First-principles data

formula, system, theory, remark, result
HfF4(100), "ligand transfer F* + Al(CH3)3 → CH3* + AlF(CH3)2, which hands CH3 to a top Hf atom (originally bonded to 6 F; already with 1 CH3 in place of as many F), surface unit cell of 1.52 nm²", ωB97M-V//r2SCAN+rVV10, not checked against measurements, energy of the most strongly bound state found (relative to the separated reactants) -1.54 eV
amorphous HfO2 with 6.7 F per nm², "ligand transfer F* + SiCl(CH3)3 → Cl* + SiF(CH3)3, which hands Cl to a top Hf atom (originally bonded to 5 F and 1 O), 1.19 nm² cell", r2SCAN+rVV10, "not checked against measurements; one patch of a glass that a learned potential made; the surface is metastable, as it has a lower form", energy of the most strongly bound state found (relative to the separated reactants) -1.27 eV; reaction energy (from the most strongly bound state found to the separated products) 1.12 eV
InF3(01-12), "ligand transfer F* + SiCl4 → Cl* + SiFCl3, which hands Cl to a top In atom (originally bonded to 6 F), surface unit cell of 1.17 nm²", RPBE//r2SCAN+rVV10, not checked against measurements, energy of the most strongly bound state found (relative to the separated reactants) -0.43 eV; reaction energy (from the most strongly bound state found to the separated products) -0.24 eV
sixfold-coordinated site on the α-AlF3 (01-12) surface, "ligand transfer F* + Ga(CH3)3 → CH3* + GaF(CH3)2, which hands CH3 to a top Al atom (originally bonded to 6 F), surface unit cell of 1.92 nm²", rev-vdW-DF2//r2SCAN+rVV10, not checked against measurements, energy of the most strongly bound state found (relative to the separated reactants) -1.85 eV; reaction energy (from the most strongly bound state found to the separated products) 2.50 eV